* amorphous Hf2Si2O5N2 network, reaction Si-O + NH3 → Si-NH2 + H-O of one molecule with one Si-O bond, at one Si–O bond, 1.59 Å long, picked to give a low transition state, the attacked Si bound to 3 O and 1 N and the leaving O bound to 1 Si and 1 Hf at 132° to the bond: PBE0-D3(BJ) on r2SCAN+rVV10 geometries (remark: the same calculation in r2SCAN+rVV10 missed its lab check on reaction energies; a learned potential made the glass; other bonds change too; the search is unsure in glasses with a metal) energy change on reaction, starting from the free gas and the gas-free glass (negative when favoured) -0.19 eV
* loss of one Br atom from adsorbed SiBr3N(CH3)2 to the surface, forming SiBr2N(CH3)2* and Br*, on Si-terminated Mo5Si3(110): RPBE//rev-vdW-DF2 (remark: not checked against measurements) ΔE of reaction with adsorbates at infinite separation -1.03 eV
* bimolecular surface reaction of Al(CH3)3Cl and NiCl adsorbates to Al(CH3)2Cl and Ni(CH3)Cl adsorbates on the (111) face of nickel: rev-vdW-DF2 (remark: this method puts whole depositions too far uphill; a bond is so stretched that an adsorbate may be little more than its pieces; a pose with a barely broken bond is lower) ΔE of reaction with adsorbates at infinite separation -0.47 eV
* In0.5Ga0.5As(110) at zero adsorbate coverage, etch step (*As)2(*Br)2InBr → the surface without it + InBr3(g) (InBr3 leaving; once the site has reacted with 3 Br2), lateral cell area of 1.46 nm²: ωB97M-V//r2SCAN+rVV10 (remark: not checked against measurements; the alloy is an ordered stand-in) ΔE_rxn (to separated products) 1.46 eV
* bare Cu2O(111), reaction Si2Cl6 → SiCl3* + SiCl3* (dissociative adsorption; SiCl3 = trichlorosilyl), periodic cell with a 1.24 nm² cross section: r2SCAN+rVV10 (remark: not checked against measurements; other bonds change too) E(product) − E(separated reactants) -3.17 eV
* amorphous TiO2, reaction Ti-O + CH3OH → Ti-OCH3 + H-O of one molecule with one Ti-O bond, lowest found in a search over such bonds: r2SCAN on r2SCAN+rVV10 geometries (remark: the same calculation in r2SCAN+rVV10 missed its lab check on reaction energies; a learned potential made the glass; the search is unsure in glasses with a metal; the attacked bond doesn't fully break; includes a lasting rearrangement of the glass) energy change on reaction, starting from the free gas and the gas-free glass (negative when favoured) 0.30 eV
* amorphous Ga2O3 network, reaction Ga-O + NH3 → Ga-NH2 + H-O of one molecule with one Ga-O bond, one bond chosen as representative, 1.84 Å long, coordination 4 O at the attacked Ga and 3 Ga at the leaving O, angles to the bond at that O 114° and 114°: PBE0-D3(BJ) on r2SCAN+rVV10 geometries (remark: the same calculation in r2SCAN+rVV10 missed its lab check on reaction energies; a learned potential made the glass; other bonds change too; the search is unsure in glasses with a metal; the attacked bond doesn't fully break; includes a lasting rearrangement of the glass) energy change on reaction, starting from the free gas and the gas-free glass (negative when favoured) 1.26 eV
* reaction Al(iPr-amd)Cl2* → Al(iPr-amd)Cl* + Cl* on Al-terminated NiAl(100), iPr-amd: N,N'-diisopropylacetamidinate: rev-vdW-DF2 (remark: this method puts whole depositions too far uphill) ΔE of reaction with adsorbates at infinite separation -0.42 eV
* *Zr(CH3)I3 + *H → *ZrI3 + *CH4 on ZrAl3(110) (D0₂₃, Al-terminated): rev-vdW-DF2 (remark: this method puts whole depositions too far uphill) ΔE of reaction with adsorbates at infinite separation 0.19 eV
* the reaction SiCl* → Cl* + Si* on Si-terminated NiSi2(111) precovered with 15.6 Si per nm², 1.15 nm² cell: optB88-vdW//rev-vdW-DF2 (remark: not checked against measurements; the surface itself rearranges) ΔE of reaction with adsorbates at infinite separation 0.19 eV
* β-Si3N4(0001) with 6.0 × 10^14 cm⁻² NH2 and 6.0 × 10^14 cm⁻² NH, etch step (*N)SiF3 + HF(g) + H2O(g) → *NH + H2O(g) + SiF4(g) (HF breaking the last Si-N back bond, with H2O as the proton's relay; once the site has reacted with 2 HF; the site also has a dative bond), lateral cell area of 1.50 nm²: ωB97M-V//r2SCAN+rVV10 (remark: not checked against measurements; the reference surface relaxed to a lower form) energy of the separated products relative to the separated reactants -0.51 eV, final-state energy before desorption, relative to the separated reactants -1.91 eV, total desorption energy of both gaseous products 1.40 eV
* loss of one H atom from adsorbed Mo(CH2CHCHCH2)3 to the Mo(110) surface, leaving Mo(CH2CHCHCH2)2(CH2CHCHCH)* and H*: r2SCAN+rVV10//rev-vdW-DF2 (remark: this method puts whole depositions too far uphill) ΔE of reaction with adsorbates at infinite separation -1.13 eV